Computed values

| Compound | Space group | Theory | Formation enthalpy [eV/atom] |
|---|---|---|---|
| Ti$_{8}$Si | C2/m, monoclinic | r²SCAN | -0.15 |